| formula | space group | case | theory | nearest-neighbor distance averaged over all atoms [Å] | average of the 8 shortest interatomic distances from the Ge site [Å] |
|---|---|---|---|---|---|
| CaMg7Ge4 | P-43m, cubic | at the lattice parameters of CaMg7Si4 | DFT (PBE) | 2.780 | 2.801 |